Calculated properties

Crystal & System & Functional & Remark & Adsorption energy before reaction (negative if bound) [eV] \\
\hline
otherwise Cl-covered Ge(001) with a (2×1) reconstruction & reaction Si3H8(g) → Si2H5* + SiH3* (dissociative adsorption) at the two atoms of one dimer (bare Ge and bare Ge), surface supercell of 2.56 nm² & rev-vdW-DF2//r²SCAN+rVV10 & not checked against measurements & -0.97 \\